| Crystal | Space group | Theory | Remark | Enthalpy of formation [eV per atom] |
|---|---|---|---|---|
| Ni5GeS2 | I4/mmm | LDA | doubtful: it includes the strain energy of another functional's geometry | -0.47 |